DFT results

compound & symmetry & case & method & result \\
\hline
HfSn$_3$SSe$_7$ & P3m1 & -2.4% (0001) biaxial strain & r2SCAN+D3(BJ) & cell parameter a 3.695 angstrom; cell length c 25.16 angstrom; D$_{calc}$ 6.248 g/cm^3; average nearest-neighbor distance ⟨d$_{NN}$⟩ 2.655 angstrom; minimum first-shell distance around Hf 2.655 angstrom; longest Hf bond length in the first coordination shell 2.656 angstrom \\
Ga2AsSb & Pmn21 & - & r²SCAN & cell parameter a 4.179 angstrom; length of lattice vector b 8.364 angstrom; cell length c 5.874 angstrom; D$_{calc}$ 5.438 g/cm^3; average nearest-neighbor distance ⟨d$_{NN}$⟩ 2.499 angstrom \\